Calculated properties

According to scalar-relativistic MP2, a two-atom system of uncharged Al and Sn in free space (lowest state identified, atoms colliding head-on, vs. initial relative kinetic energy) (remark: not checked against measurements; the basis may hold a barely bound electron too tightly) has a distance of closest approach at 3000 eV of 0.3626 Å. At the r²SCAN level, a Ga atom (bonded to 4 O; 3.06 Å from the defect) at an O vacancy (charge 0; the missing O was bonded to 2 In and 1 Ga; nearest metals In at 1.7 Å, In at 2.1 Å, Ga at 2.4 Å, Ga at 3.1 Å and Ga at 3.4 Å) in amorphous InGaZnO4 (cooled at 270 K/ps) (remark: such values missed their lab check; a learned potential made the glass; the structure isn't a minimum in HSE06) shows a quadrupole interaction constant C_Q of the ⁷¹Ga nucleus of 15.9 MHz and a ηQ of 0.42. According to HSE, O at an interstitial site adjacent to H at an interstitial site in 4H-SiC (4H polytype, charge 0, spin 1/2, about C1 symmetry, nucleus: Si with 4 C at 1.87 to 1.90 Å, 2.75 Å from the atom with the most spin) (remark: this charge is never the stable one; the isotropic part lacks core polarization) has a Fermi-contact hyperfine coupling a for silicon-29 of 2.56 MHz and a b(²⁹Si) (A∥ = a + 2b) of -2.37 MHz. At the CCSD(T)//ωB97X-D3(BJ) level, gaseous ZrCpH3 (name: (cyclopentadienyl)trihydridozirconium) (remark: not checked against measurements) shows a vertical ionization energy of 9.76 eV, an adiabatic ionization energy (rearranged cation) of 7.29 eV, a vertical EA of 0.29 eV, an adiabatic electron affinity (EA_a) of 0.66 eV and an E(neutral) − E(anion) at the anion's equilibrium geometry of 0.88 eV. According to HSE06 on r²SCAN geometries, an interstitial Mo impurity in hydrogenated silicon carbonitride dielectric (amorphous SiCN:H, [H] = 39 at.%) (q = +2 e, Fermi level in mid-gap, arithmetic mean over the global-minimum sites of the cells) (remark: not checked against measurements; the glass is a bond-switching model; the glass settled further in some cells) has a solution energy referenced to the isolated Mo atom of -0.47 eV. At the HSE level, interstitial H near the interface of amorphous Al2O3 on bixbyite In2O3(001) (7.3 Å into the bixbyite In2O3 from interface 1, bonded to 1 O at charge +1, bonded to 2 In at charge -1) (remark: one site in one model; this method missed its lab check) shows an isotropic part of the 1H hyperfine tensor at the atom with the largest spin, charge state 0 of 1227.9 MHz. According to transition-state theory on rev-vdW-DF2//r²SCAN+rVV10, the reaction MoO2Cl2 → MoOCl2* + O* on Ru(0001) surface covered by a quarter monolayer of oxygen on hcp sites in a (2×2) pattern (cell footprint 1.01 nm², gas pressure set to 10 Pa) (remark: this method missed its lab check on sticking probabilities; a higher saddle may lie on the way; with estimated vibrations) has a log10(k/s⁻¹) from the adsorbed state at 250 °C of 7.6. According to a collision-limit estimate on ωB97M-V//PBE0-D3(BJ), the gas-phase reaction SiI(OMe)3 → SiI(OMe)2 + OMe (remark: not checked against measurements) has a log10 of an upper bound on the high-pressure rate constant in s⁻¹ at 200 °C of -35.0, a log10 of an upper bound on the high-pressure rate constant in s⁻¹ at 300 °C of -25.5 and a log10 of an upper bound on the high-pressure rate constant in s⁻¹ at 400 °C of -18.8. At the TASK on r²SCAN geometries level, F-43m InAs containing 2.8×10²⁰ cm⁻³ of Si_In defects (1.56% of In sites) (ordered doping with neutral centers, lattice parameters constrained to undoped r2SCAN+rVV10 values, excluding spin-orbit coupling) (remark: not checked against measurements) shows a band velocity renormalization v/v_undoped at the Fermi surface (corrected for Brillouin-zone folding) of 0.99, a spectral weight of the unfolded band at the Fermi surface of 93 %, a Si character of the band at the Fermi surface of 3.5 % and a projection of the pristine host band onto the atom the dopant replaces, at the Fermi surface of 0.9 %. According to GGA-PBEsol, Al2O3 (R-3c, no. 167) (corundum structure, equibiaxial tensile strain in the (10-10) plane, out-of-plane stress relaxed) (remark: past the first instability in r2SCAN) has a mean in-plane true stress σ∥ (biaxial ε = 10%) of 33.2 GPa, a mean in-plane true stress σ∥ (biaxial ε = 10.3%) of 33.4 GPa, a mean in-plane true stress σ∥ (biaxial ε = 10.5%) of 33.4 GPa, a mean in-plane true stress σ∥ (biaxial ε = 10.8%) of 32.6 GPa, a mean in-plane true stress σ∥ (biaxial ε = 11%) of 30.2 GPa and a mean in-plane true stress σ∥ (biaxial ε = 11.2%) of 27.0 GPa. According to r²SCAN+rVV10, a free-standing (-111) film of 5 cation layers cut from monoclinic (P21/c) ZrO2 (with 2 × (O replaced by NH) on each face per 44 Å² cell) (remark: not checked against measurements) has a mean cation–N bond length for 4-coordinate N at the surface of 2.15 Å, a Bader partial charge averaged over surface nitrogen atoms bridging 4 cations of -1.69 e, a mean surface M–(μ_2-NH2) distance of 2.29 Å, an average Bader charge per surface NH2 group with 2 cation neighbors of -0.62 e, a mean cation–O bond length for 3-coordinate O at the surface of 2.16 Å and a Bader partial charge averaged over surface oxygen atoms bridging 3 cations of -1.34 e. According to r²SCAN ΔSCF on r²SCAN+rVV10 geometries, a C atom (in a molecule with no bond to the surface; bonded to 3 H and C; 0.7 Å below the adsorbate-free surface's top heavy atom; one of 2 alike) of intact adsorbed (3-aminopropyl)triethoxysilane on a-SiO2 (4.1 OH/nm²) (at a coverage of 0.69/nm²) (remark: not checked against measurements; one small patch, and a learned potential made the glass; the surface is metastable, as it has a lower form) has a core-level C 1s binding-energy shift (relative to C bonded to 3 H and C in gaseous APTES) of -0.02 eV, an initial-state part of the C 1s shift (relative to C bonded to 3 H and C in gaseous APTES) of 0.83 eV and a final-state (screening) part of the C 1s shift (relative to C bonded to 3 H and C in gaseous APTES) of -0.85 eV. At the ωB97M-V//r²SCAN+rVV10 level, the reaction Zn* + F* + CH4(g) → Zn(CH3)* + HF(g) at a top Zn atom (originally bonded to 4 F and 1 O) on fluorinated ZnO(10-10) in the wurtzite structure, 11.9×10¹⁴ F/cm² (periodic surface cell, 1.34 nm² in area) (remark: not checked against measurements; the surface is metastable, as it has a lower form) shows a reaction energy of the ligand uptake step of 1.46 eV. According to ωB97M-V//ωB97X-D3(BJ), the gas-phase dissociation LaI2(OH)⁻ → LaI(OH) + I⁻ (remark: not checked against measurements) has a dissociation energy D_0 of 2.23 eV. At the RPBE level, H at an interstitial site adjacent to a B antisite on the N site in h-BN (P63/mmc, no. 194) (at the measured lattice, charge -1, Cs symmetry, local vibrational mode: the only one, mainly a stretch of B-H) shows a vibrational frequency in the harmonic approximation of 2487 cm⁻¹. According to harmonic transition-state theory on rev-vdW-DF2, the reaction TaBr5* + Si* → TaBr4* + SiBr* on Si-terminated TaSi2(10-12) (remark: this method missed its lab check on barriers; the barrier may be far too high, as the path may not begin at the reactant's lowest pose) has a log10 of the forward rate constant in s⁻¹ at 200 °C, per site at unit coverages of 0.9, a log10 of the forward rate constant in s⁻¹ at 300 °C, per site at unit coverages of 3.0, a log10 of the forward rate constant in s⁻¹ at 400 °C, per site at unit coverages of 4.5 and a common logarithm of the rate constant of the back reaction in s⁻¹ per site, at 300 °C and unit coverages of -3.8.